{"formula": "CrMoCl₆", "sg": "P3̄1m", "xc": "r2SCAN+U+rVV10", "formation energy [eV per atom]": -1.32}
{"formula": "Ca3ZnSi5O14", "sg": "P321", "xc": "HSE", "computed band gap [eV]": 6.12}
{"formula": "monoclinic potassium tetrafluoroargentate(II)", "xc": "r²SCAN", "remark": "the magnetic order is undecided", "largest atomic moment [μB]": 0.57, "magnetisation [T]": 0.09, "lead of parallel spins over the best other order [meV per magnetic atom]": 0.0}
{"formula": "zinc blende cadmium(II) selenide", "sg": "F4̄3m", "xc": "r²SCAN", "net magnetic moment [μB per atom]": 0.00}
{"formula": "1T-tantalum carbosulfide", "xc": "GGA-PBE", "volume [Å³ per atom]": 17.9}
{"formula": "CuCdF4", "sg": "I4/mcm", "xc": "GGA-PBE", "net magnetic moment [μB per atom]": 0.00}
{"formula": "K₂BiAs", "sg": "P2₁2₁2₁", "xc": "HSE", "computed least direct gap [eV]": 1.04}
{"formula": "W₃Se₄", "sg": "R3̄", "xc": "r2SCAN+D4", "density [g/cm³]": 9.60, "energy above competing phases [meV/atom]": 152, "states at Fermi level [per eV per atom]": 0.54}
{"formula": "NaLuO2", "sg": "I41/amd", "xc": "HSE", "computed least direct gap [eV]": 5.73}
{"formula": "Ba₃HgSn₂", "sg": "Pmn2₁", "xc": "HSE", "computed least direct gap [eV]": 0.51}
{"formula": "TaOs", "sg": "Pm3̄m", "xc": "GGA-PBE", "density [g/cm³]": 19.02, "energy above competing phases [meV/atom]": 70, "cohesive energy [eV/atom]": 8.47, "states at Fermi level [per eV per atom]": 1.27}
{"formula": "V₂RhB₂", "sg": "Cmmm", "xc": "r²SCAN", "volume [Å³ per atom]": 10.0}
{"formula": "Tl₇Fe₂F₁₁", "sg": "Pm", "xc": "GGA-PBEsol", "net magnetic moment [μB per atom]": 0.00}
{"formula": "TaO₂Cl (tantalum dioxide chloride)", "sg": "Cmcm", "xc": "DD-r2SCANH with spin-orbit coupling", "computed band gap [eV]": 4.72}
{"formula": "TlNiCl3", "sg": "Pm-3m", "case": "transition: Néel", "xc": "r2SCAN+U fit to orders, Monte Carlo", "Néel temperature by the fit to orders [K]": 337, "experiment": "TlNiCl3 (P63/mmc): Néel temperature = 13 K (magnetic susceptibility)"}
{"formula": "IrAsTe", "sg": "Pmn21", "xc": "r2SCAN+D4", "density [g/cm³]": 10.68, "energy above competing phases [meV/atom]": 25, "experiment": "IrAsTe (pyrite type, Pa-3): density = 11.19 g/cm³ (298 K, X-ray density)"}